Computed values

formula; system; theory; remark; result
CHCHC(CHC)CHC on the (111) surface of nickel; -; optB88-vdW//rev-vdW-DF2; the same calculation in rev-vdW-DF2 missed its lab check; formation energy (reference species: CH4(g), H2(g)) 8.25 eV
Σ5 (310)[001] symmetric tilt grain boundary of Cu3Au-type Al3Sc with substitutional S on Sc sites; solute coverage of 0.95 nm⁻²; PBEsol; not checked against measurements; energy of segregation from the same kind of site in bulk Al3Sc to the most stable site (negative if bound) -1.64 eV